Computed values

Q: What does TM give for K₃YCl₆ (potassium yttrium chloride) (space group R-3, rhombohedral)?
A: The conduction-band effective mass is 0.59 m₀.